DFT results

Q: What does r²SCAN give for Ni3Y4Si [Pmm2]?
A: The computed bandgap energy is 0.0 eV.

Q: What does r²SCAN give for In3IrBa [Pm-3m]?
A: The DOS at E_F with SOC is 0.33 per eV per atom.

Task: estimate the r²SCAN result for Sn3InAg4Sr2 [P-4m2].
Answer: R at λ = 450 nm 39 %, R at λ = 550 nm 49 %, R at λ = 633 nm 64 % and R at λ = 650 nm 66 %

Task: estimate the r²SCAN shifted to the HSE06 gap result for AcYbON [Pca21].
Answer: a-axis refractive index at 589 nm 2.35, b-axis refractive index at 589 nm 2.09 and RI at 589 nm (along c) 2.14

Q: What does r²SCAN+rVV10 give for PdYKCl6 [P312]?
A: The NN Pd–Cl separation is 2.53 Å, the NN Y–Cl separation is 2.64 Å and the NN K–Cl separation is 3.07 Å.

Task: estimate the r²SCAN+U result for FeAlTeO6 [P-31c].
Answer: ∂E_g/∂p 20.0 meV/GPa, computed band gap volume deformation potential -3.76 eV, computed rate of change of the minimum vertical gap with the natural logarithm of volume -3.76 eV, d ln M/d ln V 0.00 and bulk modulus 188 GPa

Task: estimate the r²SCAN+rVV10 result for Co(NH3)3(CN)3 [R-3].
Answer: occupation n_1s per H atom 0.4 and H 1s-band center vs. VBM (occupied states) -6.51 eV

Task: estimate the r²SCAN result for Rh2LaB2 [I4/mmm].
Answer: average atomic basin volume of lanthanum from Bader analysis 21.1 Å^3, average atomic basin volume of rhodium from Bader analysis 16.4 Å^3 and average atomic basin volume of boron from Bader analysis 11.4 Å^3

Task: estimate the r²SCAN+rVV10 result for C15H12N2O6 [P-1].
Answer: occupation n_2p per N atom 2.7 and N 2p-band center vs. VBM (occupied states) -6.25 eV

Q: What does r²SCAN+rVV10 give for C16H10BrNO2 [P-1]?
A: The C11 is 16.4 GPa, the C12 is 10.4 GPa, the C13 is 4.4 GPa, the C22 is 34.7 GPa, the C23 is 4.2 GPa and the C33 is 19.2 GPa.

Task: estimate the r²SCAN result for NpRb2O4 [I4/mmm].
Answer: m_e* (∥ ab) 1.5 m₀

Q: What does r²SCAN give for Nb5Ba5O14 [P2/m]?
A: The bulk modulus K is 159 GPa.

Q: What does r²SCAN+U give for Ge2VO6 [C2/c]?
A: The net spin moment is 0.1 μ_B/atom.

Task: estimate the r²SCAN+rVV10 result for V3O2Te4 [C2/m].
Answer: computed bandgap energy 0.0 eV

Q: What does HSE06 give for PtCaGe2Si [I4mm]?
A: The computed bandgap energy is 0.0 eV.

Q: What does HSE06 give for Ca2CuBe2P3 [P63/mmc]?
A: The computed bandgap energy is 0.4 eV.